Crystal; Case; Theory; Remark; Bader charge of the reacting Pt atom at the transition state [e]; Bader charge of the reacting C atom at the transition state [e]; Bader charge of the reacting H atom at the transition state [e]
bare (111) face of platinum; "reaction Mo(cht)(CO)3 → C10H7MoO3* + H* (by C-H scission; Mo(cht)(CO)3 = tricarbonyl(cycloheptatriene)molybdenum), 1.07 nm² of surface per supercell"; r²SCAN+rVV10; "crowded by its periodic images; its electronic state is in doubt"; 0.06; -0.12; 0.03